Q: What does DFT (PBE) give for HfSiO4 [P-4m2]?
A: The directional harmonic mean hole mass ⟨1/mh*⟩⁻¹ is 3.810 mₑ.

Task: estimate the EAM (force field) result for Ti [Im-3m] (remark: doubtful: the cell is unstable against strain in DFT).
Answer: GH 30.45 GPa, E_VRH 83.81 GPa, single-crystal elastic constant C11 120.1 GPa, single-crystal elastic constant C12 109.2 GPa, single-crystal elastic constant C44 77.30 GPa and Hill-averaged Poisson ratio 0.376
In the lab, Ti (Im-3m) shows a shear modulus of 15.3 GPa (β (bcc), 1273 K, average computed from measured single-crystal constants). In the lab, Ti (alpha, hcp, P63/mmc) shows a Poisson's ratio of 0.33 (commercially pure). In the lab, Ti (hcp, P63/mmc) shows a Young's modulus of 116 GPa.

Q: What does rev-vdW-DF2 give for a 2D slab of GeS₄Sb₂ (at the lattice parameters of GeSb₂Se₄) (remark: doubtful)?
A: The density of states within about 0.2 eV of the Fermi energy is 0.144 states/eV per atom.

Q: What does DFT-LDA give for PbSrHfZrO6 [F-43m]?
A: The mean atomic volume is 14 A^3/atom.